With transition-state theory on HSE06-D3(BJ)//r2SCAN+rVV10, we obtain for the reaction Ru(C6H6)(chd) → Ru(C6H6)* + chd (Ru(C6H6)(chd) = (benzene)(1,3-cyclohexadiene)ruthenium) at a full inhibitor layer of bis(dimethylamino)dimethylsilane (bound by SiMe2(NMe2)2 + H* → SiC4H12N* + C2H7N; 2.1 per nm²), less one molecule per cell, on OH-terminated amorphous SiO₂ (4.1 OH nm⁻²) (1.45 nm² cell, gas at 10 Pa) (remark: not checked against measurements; from a constrained structure, not a true saddle; one patch of a glass that a learned potential made; other bonds change too; the constraint may raise the top; the reference layer relaxed to a lower form; the slab has a lower form; the true top may be higher; with estimated vibrations) a log10(r_net / s⁻¹) per site at 150 °C, competing reactions neglected of -34.5, a log10(r_net / s⁻¹) per site at 250 °C, competing reactions neglected of -28.2 and a log10(r_net / s⁻¹) per site at 350 °C, competing reactions neglected of -23.8.